Computed values

## orthorhombic Ga2In4N3As3 in Pmm2, #25
PET-OMAD-S (machine-learned potential) results
θ_D^el: 293.8 K

## Mg2Zn3Se3Te2 in R3m
vdW-DF3-opt2 results
remark: doubtful: it includes the strain energy of another functional's geometry
formation energy per atom: -0.74 eV/atom

## Ba2Y2O5 in C2/m
PET-OMAD-S (machine-learned potential) results
K_0: 105 GPa

## tetragonal B2NAs in P-4m2, #115, +1.6% uniaxial strain along [001]
CAM-B3LYP results
calculated E_gap: 3.90 eV